First-principles data

Within r²SCAN, Sc4SiGeS2 (I-4m2) (at the lattice parameters of Y4SiGeS2) is found to have a near-Fermi-level density of states (DOS, window half-width ≈ 0.2 eV) of 0.122 states/eV per atom.
Within r²SCAN, Mg4CuGa (I422) ((100)-plane biaxial strain: -1.5%) is found to have a near-Fermi-level density of states (DOS, window half-width ≈ 0.2 eV) of 0.357 states/eV per atom and a direction-averaged in-plane stress σip (positive for tension) of -0.880 GPa.